Computed values

Calculations on a surface Co atom (bonded to 9 Co, and to Cl of the adsorbate; 0.1 Å above the adsorbate-free surface's top heavy atom; one of 5 alike) beside the adsorbed product of the step MoO2Cl* → MoO2* + Cl* (earlier: MoO2Cl2 dissociates at its bond to Cl) on pristine Co(0001) (surface coverage 1.19 nm⁻²) with PBEsol ΔSCF on r²SCAN+rVV10 geometries (remark: its lab check passed, but had no case like this; its calibration, in a metal, may not carry over; the product may have lower forms; about the mean of a spin-split line) yield a Co 2p3/2 binding energy (referenced to the Fermi level, calibrated to one measured line) of 778.16 eV. With ωB97M-V//ωB97X-D3(BJ), we obtain for gaseous Hf(NCO)2⁻ (anion of: bis(isocyanato)hafnium) a 2S+1 (ground state) of 2. With ωB97M-V//ωB97X-D3(BJ), we obtain for gaseous Hf(NEtMe)2 (name: bis(ethylmethylamido)hafnium) (remark: more diffuse functions might bind the anion more) a Hf 5d component of the MO hosting the attached electron after geometry relaxation of the anion of 93 %, a proportion of the added electron's orbital lying outside the occupied shells of the free atoms at the optimized anion geometry of 5 % and an rms radius of the anion orbital holding the extra electron after geometry relaxation of 1.8 Å. Calculations on the O-site Cl dopant in amorphous InGaZnO (In/Ga/Zn = 1/1/2) (replacing O that had bonds to Zn (1.98 and 2.13 Å) and In (2.11 and 2.21 Å), n-type limit (E_F at CBM), ½Cl2 and ½O2 reservoirs) with r2SCAN (remark: a learned potential made the glass; not checked against measurements; one site in one model; in a larger cell the conduction band may take its electrons) yield a formation energy in charge state -1 of 4.51 eV. Calculations on the gas-phase dissociation BH3(SMe2)⁺ → BH3 + Me2S⁺ with ωB97M-V//ωB97X-D3(BJ) (remark: not checked against measurements) yield a ΔE_diss(0 K) of 0.52 eV. Calculations on the gas-phase dissociative electron attachment e⁻ + C2HF → CF⁻ + CH (parent molecule: fluoroacetylene) with PBE0-D3(BJ)//ωB97X-D3(BJ) (remark: not checked against measurements) yield an E_th (thermochemical, 0 K) of 7.06 eV. Calculations on one Ag atom adsorbed on 6% biaxially tensile-strained free-standing pristine graphene with r²SCAN+rVV10 (remark: this method missed its lab check) yield an adsorption energy at the most stable site, relative to the isolated atom (positive = bound) of 0.36 eV, a penetration transition-state energy vs. free atom of 7.90 eV, an adsorption energy at the most stable site relative to bulk Ag, negative if more stable than the bulk of 2.81 eV and a ΔE_TS for passing through the sheet (ref. bulk Ag) of 11.07 eV. With HSE06, we obtain for rhombohedral Nb2Be17 (R-3m) (relaxed using the r2SCAN functional) a ⟨v_F⟩ of 6.91 ×10⁵ m/s. With r²SCAN on r²SCAN+rVV10 geometries, we obtain for an F atom (in C5HF6O2; bonded to C; one of 6 alike) of reacted hexafluoroacetylacetone (enol) (split into C5HF6O2 (on Mo) and H (on O)) on 0.5 ML O(3-fold hollow)/Mo(110)-(2×1) (surface coverage 0.89 nm⁻²) (remark: other products may be lower) a ground-state q_Bader(F) of -0.68 e, a Bader charge on F in the core-hole state, including the charge of the hole of 0.04 e, a ΔN_Bader of the adsorbate (core-hole state minus ground state, overestimates charge transfer) of 0.59 and a spread of initial-state F 1s binding-energy shifts over like sites (maximum minus minimum) of 0.32 eV. With LDA, we obtain for monoclinic P21/c Hf0.5Zr0.5O2 with 3.12% cation-site Sr doping and 1.56% of O sites vacant for charge compensation (+1% biaxial strain relative to the polar phase's (111) plane, lowest-energy orientation for this phase, one Zr16Hf15SrO63 SQS cell) (remark: not checked against measurements) a pseudocubic short-axis length of 4.896 Å, a b_pc (a_pc ≤ b_pc ≤ c_pc) of 5.046 Å and a longest cell edge in the pseudocubic setting of 5.266 Å. With harmonic transition-state theory on optB88-vdW//rev-vdW-DF2, we obtain for CHNH2* → NH2* + CH* on Al-terminated RuAl(100) (remark: the same calculation in rev-vdW-DF2 missed its lab check on barriers) a log10 of the rate constant of the forward reaction in s⁻¹ at 200 °C of 8.0, a log10 of the rate constant of the forward reaction in s⁻¹ at 300 °C of 9.0, a log10 of the rate constant of the forward reaction in s⁻¹ at 400 °C of 9.7 and a log10 of the backward rate constant in site⁻¹ s⁻¹ at 300 °C and unit coverages of 0.4. Calculations on the gas-phase reaction InMe2Cl + HF → InMe2F + HCl with r²SCAN-D4//PBE0-D3(BJ) (remark: not checked against measurements) yield an enthalpy of reaction at 298 K of 44.0 kJ mol⁻¹. Calculations on the reaction H2O2 + Si(OH)3(OGe(OH)3) → Ge(OH)3(OOH) + Si(OH)4 in aqueous solution (1 molar in pure water, molecules treated as undissociated, explicit solvent omitted) with DLPNO-CCSD(T)/CBS//B3LYP-D4 plus ωB97M-V/SMD solvation (remark: checked against only a few measurements) yield a Δ_rG(25 °C) of 15.3 kJ mol⁻¹. Calculations on an O atom (bonded to 1 Ga and 2 Zn; 3.72 Å from the defect) at interstitial H (charge -1; as H on metal; nearest metals Zn at 1.6 Å, Zn at 1.7 Å, Zn at 3.2 Å, Zn at 3.2 Å and Zn at 3.2 Å) in amorphous GaZnO_x (Ga/Zn = 1/5) with LAK on r²SCAN geometries (remark: such values missed their lab check; a learned potential made the glass; usually not the lowest form at this charge; the sign means little, as η is near 1) yield a ¹⁷O quadrupole coupling constant (C_Q) of -4.43 MHz. With r²SCAN+rVV10, we obtain for polar o-phase HfO2 with Zr replacing 25% of the cations plane by plane, in adjacent cation planes normal to its a axis (Hf24Zr8O64 cell at zero stress, coherent polarization reversal in which polar layers become spacers and vice versa) (remark: another path to the same state is lower) a volume per cation at the transition state of 35.47 Å³ and a calculated band-gap energy (at the transition state) of 5.20 eV. Calculations on an O atom (bonded to 4 In; 3.06 Å from the defect) at an O vacancy holding two H (charge 0; as two H on metals; the missing O was bonded to 3 In and 1 Ga; nearest metals Ga at 1.9 Å, In at 2.3 Å, In at 2.3 Å, In at 2.4 Å and In at 3.5 Å) in amorphous indium gallium zinc oxide with an atomic ratio of In:Ga:Zn = 5:1:3 with HSE06 on r²SCAN geometries (remark: such values missed their lab check; a learned potential made the glass) yield a ¹⁷O quadrupole coupling constant (C_Q) of -2.29 MHz. Calculations on an O vacancy in alpha-quartz SiO2 (charge -1, spin 1/2, about C1 symmetry, nucleus: O with 2 Si at 1.60 to 1.70 Å, 3.8 Å from the atom with the most spin) with HSE06 (remark: a lower, rearranged state exists) yield an isotropic ¹⁷O hyperfine constant A_iso of -64.7 MHz, an anisotropic part b of the ¹⁷O hyperfine interaction (A∥ = a_iso + 2b) of -12.2 MHz, an e²qQ/h for ¹⁷O of -4.25 MHz, an asymmetry parameter of the electric-field-gradient (EFG) tensor of 0.46, a spin density integrated over the atom's Voronoi cell of 0.080 electrons and a spin-up minus spin-down s occupation in the atom's PAW sphere of 0.007 electrons. With PBEsol, we obtain for an anatase TiO2 supercell of 16 formula units containing 1 substitutional Mg (Ti site) and 1 interstitial Mg (most stable configuration found, fully relaxed cell, orthorhombic Pmm2, parent anatase axes with a ≤ b) (remark: not checked against measurements; includes local shifts around the defects) an average Ti polar off-centering along a of 0.000 Å, a polar displacement parallel to b averaged over titanium sites of 0.000 Å and an average polar shift of Ti in the c direction of 0.004 Å. Calculations on the vacancy-vacancy pair (V_Ga–V_N) in GaN (N↑ − N↓ equivalent to 1 μB at q = -1 and 0 μB at q = -2) with HISS (remark: from an extrapolated curve; such barriers missed their lab check, and real ones can be far lower) yield a classical hole-capture energy barrier from the crossing of the configuration-coordinate curves, initial charge -2 of 1.00 eV. With rev-vdW-DF2, we obtain for OH adlayer on Al-terminated Al3Ti(110) (supercell area of 1.4 nm²) (remark: not checked against measurements; the surface itself rearranges; at best metastable in rev-vdW-DF2; may be far too high, as forms that rebuild the surface were set aside) an average formation energy per adsorbed species at 17.1 per square nanometre, relative to H2O and H2 in the gas phase of -1.29 eV. With r2SCAN, we obtain for a Ga atom (bonded to 4 O; 2.90 Å from the defect) at an O vacancy holding two H (charge +2; as one H on metal and a hydroxyl; the missing O was bonded to 3 Ga; nearest metals Ga at 1.8 Å, Ga at 1.9 Å, Ga at 2.2 Å, Ga at 2.8 Å and Ga at 2.9 Å) in Ga2O3 (amorphous) (remark: such values missed their lab check; a learned potential made the glass) a ⁷¹Ga QCC (C_Q) of 26.6 MHz and an EFG tensor asymmetry of 0.48. With optB88-vdW//rev-vdW-DF2, we obtain for the reaction ScI2* → ScI* + I* on Al/Sc-terminated Al3Sc(111) (remark: the same calculation in rev-vdW-DF2 missed its lab check) a forward activation barrier from the adsorbed reactant of 0.83 eV. Calculations on the gas-phase ion-pair formation e⁻ + Al(dmae) → Al⁺ + dmae⁻ + e⁻ (dmae: 2-dimethylaminoethoxo) with ωB97M-V//ωB97X-D3(BJ) (remark: not checked against measurements) yield an E_th (thermochemical, 0 K) of 9.24 eV. With scalar-relativistic Hartree-Fock, we obtain for the Li–In pair (neutral atoms, isolated) (lowest state identified, atoms colliding head-on, vs. initial relative kinetic energy) (remark: not checked against measurements) a distance of closest approach at 1 eV of 2.034 Å, a distance of closest approach at 3 eV of 1.721 Å, a distance of closest approach at 10 eV of 1.337 Å, a distance of closest approach at 30 eV of 1.032 Å, a distance of closest approach at 100 eV of 0.754 Å and a distance of closest approach at 300 eV of 0.520 Å.